First-principles data

compound & symmetry & functional & largest atomic moment [μB] \\
\hline
Cu$_{2}$Ni$_{4}$Se$_{5}$ & P6$_{3}$/mmc & r²SCAN+rVV10 & 1.17 \\